Computed values

r²SCAN predicts that $\mathrm{Hf_{Zr}}$ (site 4 of 4) in Zr$_2$As$_3$P [Pm] (25% Hf) has a density of states within about 0.4 eV of the Fermi level of 0.153 states/eV per atom.
r²SCAN gives Pt8Ge3Si5 [Pm] a lattice constant a of 5.664 Å, a lattice constant b of 7.301 Å and a lattice constant c of 6.036 Å.
Measurements on AlAs (zincblende, F-43m) find an electron affinity of 3.5 eV (298 K). PBE+D3(BJ)+SOC predicts that wurtzite AlAs (10-10) (10.5 Å film) has an electron affinity of 3.76 eV.
PET-OMat-S (machine-learned potential) gives TaTe4 [P4/mcc] a highest zone-centre vibration of the computed cell of 176.6 cm⁻¹.
rev-vdW-DF2 predicts that $\mathrm{Va_{W}}^{×}$ in WMoSe$_2$Te$_2$ [P3m1] (24-atom cell, from the pure elements) has a formation energy of 2.97 eV.
GGA-PBE gives a (001) film of Co (about 12 Å thick) a theoretical band gap of 0.00 eV.
PET-MAD-S 1.6+D3(BJ) (machine-learned potential) gives a two-dimensional crystal of In$_2$TeSe [Cm] (2 layers) a cleavage energy of 0.29 J/m².
r²SCAN predicts that InGaAs$_2$ [Cm] has a mean distance from In to its 4 nearest neighbours of 2.610 Å.